Simulation summary

At the r2SCAN with HSE06 band edges level, W substituting for In in monoclinic Al7InN8 (Cm) (ordered alloy, chemical potentials vs. elemental references: -1.09 eV (W), 0 eV (In)) (remark: the defect may not keep this charge in a larger cell; not checked against measurements) shows a formation energy E_f of the defect with charge -2 for a Fermi level at the top of the valence band of 13.27 eV.
At the r2SCAN molecular dynamics level, the recoil ejection of H from the surface of α-quartz SiO2(0001) with 9.7 geminal silanols per nm² (single trajectory, topmost H bonded to 1 surface O atom and given 7.591 eV of kinetic energy along the outward normal, 1.44 nm² supercell, T = 0 K) shows an attractive force drawing H back to the surface after 1.43 fs of 2.80 eV/Å, an attractive force drawing H back to the surface after 2.99 fs of 5.11 eV/Å, an attractive force drawing H back to the surface after 4.88 fs of 4.63 eV/Å, an attractive force drawing H back to the surface after 7.6 fs of 1.81 eV/Å, an attractive force drawing H back to the surface after 12.1 fs of 0.49 eV/Å and an attractive force drawing H back to the surface after 17.94 fs of 0.08 eV/Å.
According to r2SCAN+rVV10, the ligand transfer F* + TiCl4 → Cl* + TiFCl3, which hands Cl to a top La atom (originally bonded to 9 F) on LaF3(0001) (1.33 nm² cell) (remark: not checked against measurements; other bonds change too) has a reaction energy at infinite separation of both reactants and products of -0.37 eV, an E(adsorbed products) − E(separated reactants) of -1.67 eV and an E_des(product) of 1.30 eV.
At the r2SCAN-D4//ωB97X-D3(BJ) level, the gas-phase dissociative ionization e⁻ + TiCpH → TiH⁺ + Cp + 2 e⁻ (remark: not checked against measurements) shows a thermochemical onset at 0 K of 11.01 eV.
According to PBE0-D3(BJ)//ωB97X-D3(BJ), the formation of the HCS⁺/H⁻ ion pair in electron collisions with free H2CS molecules (remark: not checked against measurements) has a thermochemical onset at 0 K of 11.04 eV.
According to harmonic transition-state theory on optB88-vdW//rev-vdW-DF2, the reaction cyclo[CCHCHCHCH]* → CHCHCHCHC* on Ir(211) (remark: the same calculation in rev-vdW-DF2 missed its lab check on barriers) has a decadic logarithm of the forward rate coefficient in s⁻¹ at 200 °C of 1.3, a decadic logarithm of the forward rate coefficient in s⁻¹ at 300 °C of 3.3, a decadic logarithm of the forward rate coefficient in s⁻¹ at 400 °C of 4.8 and a log10(k_−1/s⁻¹), reverse step, T = 300 °C of 0.9.
According to r2SCAN with semicore states, an O atom (bonded to 1 In and 3 Zn at 1.94 to 2.15 Å) in amorphous indium-zinc oxide (1:3 In:Zn) (non-defective cell, melt-quench realization 4) (remark: such values missed their lab check; a learned potential made the glass) has a ¹⁷O C_Q of -2.46 MHz.
At the transition-state theory on optB88-vdW//r2SCAN+rVV10 level, HfCl4 adsorbed on a full inhibitor layer of bis(dimethylamino)dimethylsilane (bound by SiMe2(NMe2)2 → SiC6H17N2* + ½ H2; 2.0 per nm²) on clean Mo(110) (1.54 nm² surface unit cell) (remark: not checked against measurements; it binds more strongly between the inhibitors; rates may be too high at low temperature; with estimated vibrations) shows an activation energy of non-dissociative desorption at 250 °C (Arrhenius) of 0.53 eV, a log10 k_des (k_des in s⁻¹) for desorption of the intact molecule at 150 °C of 10.2, a log10 k_des (k_des in s⁻¹) for desorption of the intact molecule at 250 °C of 11.4 and a log10 k_des (k_des in s⁻¹) for desorption of the intact molecule at 350 °C of 12.2.
At the r2SCAN on HSE06 geometries level, Os substituting for Ga in monoclinic ZnGaInO4 (P2/m) (Ga and Zn ordered in rows, charge +3, spin 1, about Cs symmetry, nucleus: O with 1 Os at 1.80 Å, 1 Ga at 2.10 Å and 1 Zn at 2.19 Å, 1.8 Å from the atom with the most spin, mean of 2 alike) shows a ¹⁷O quadrupolar coupling constant C_Q of 6.36 MHz and a local spin population from Voronoi analysis of 0.155 electrons.
According to LAK + Boltzmann transport with a constant relaxation time, half-Heusler SnAuMg (geometry optimized at the r²SCAN level) (remark: the same calculation in r2SCAN missed its lab check on Hall coefficients for a constant mean free path) has a low-field ordinary Hall constant at 295 K (positive if hole-like) of 2.66 ×10⁻¹⁰ m³/C.
According to TASK on r2SCAN geometries, 4H-SiC (P63mc) with In on 2.08% of the Si sites (1.0×10²¹ cm⁻³) (periodic array of neutral dopants, site beside 4 C (hexagonal), at the undoped r2SCAN lattice, site symmetry 3m, no spin-orbit coupling) (remark: not checked against measurements; another form is close in energy, and other methods may prefer it; the mass is rough, as the band is strongly mixed) has a band velocity at the Fermi surface normalized to the undoped band's (corrected for the dopant array's band folding) of 0.74.
According to rev-vdW-DF2, an adatom of H on the S face on free-standing monolayer MoSSe (Janus 2H) (remark: not checked against measurements) has a binding energy of the free neutral atom to the sheet (positive if bound) of 0.86 eV.